At the DFT (r2SCAN) level, Cd1 Mn1 O8 Pa2 in C2 shows a nearest neighbours (Mn–O) of 1.84 Å, a nearest neighbours (Pa–O) of 2.10 Å and a nearest neighbours (Cd–O) of 2.15 Å.
At the DFT (r2SCAN) level, Ir4 Ru1 W5 in P4/mmm shows a nearest neighbours (W–Ru) of 2.73 Å and a nearest neighbours (W–Ir) of 2.75 Å.
According to DFT (r2SCAN), Ir1 Rh5 Ta4 in P-1 has a nearest neighbours (Ta–Rh) of 2.66 Å and a nearest neighbours (Ta–Ir) of 2.68 Å.
According to DFT (r2SCAN), Al2 Ba1 Mg1 Rh1 in P4/mmm has a nearest neighbours (Rh–Al) of 2.41 Å, a nearest neighbours (Mg–Rh) of 2.53 Å and a nearest neighbours (Ba–Mg) of 3.41 Å.
At the DFT (r2SCAN) level, Al1 In2 Y6 in P-62m shows a nearest neighbours (Y–Al) of 3.01 Å and a nearest neighbours (Y–In) of 3.25 Å.
According to DFT (r2SCAN), Li1 Se2 Yb1 in P6₃/mmc has a nearest neighbours (Yb–Se) of 2.82 Å and a nearest neighbours (Li–Se) of 2.90 Å.
According to DFT (r2SCAN), Mn5As in C2/m has a nearest neighbours (Mn–Mn) of 2.61 Å and a nearest neighbours (Mn–As) of 2.68 Å.
At the DFT (r2SCAN) level, MgPd6Au8 in R-3 shows a nearest neighbours (Pd–Pd) of 2.67 Å, a nearest neighbours (Mg–Pd) of 2.73 Å and a nearest neighbours (Au–Au) of 2.74 Å.
According to r2SCAN+U+rVV10, Br4 Cr1 In1 in Cccm has a nearest neighbours (Cr–Br) of 2.57 Å and a nearest neighbours (In–Br) of 2.84 Å.
At the r2SCAN+U level, Ba2 La1 O6 Pu1 in P2₁/c shows a nearest neighbours (Pu–O) of 2.14 Å, a nearest neighbours (La–O) of 2.39 Å and a nearest neighbours (Ba–O) of 2.68 Å.
According to r2SCAN+U, K1 Mn1 O4 Sr1 in P2₁2₁2₁ has a nearest neighbours (Mn–O) of 1.68 Å, a nearest neighbours (Sr–O) of 2.52 Å and a nearest neighbours (K–O) of 2.61 Å.
According to r2SCAN+U+rVV10, Br4 Cs2 Fe1 in P-1 has a nearest neighbours (Fe–Br) of 2.44 Å and a nearest neighbours (Cs–Br) of 3.53 Å.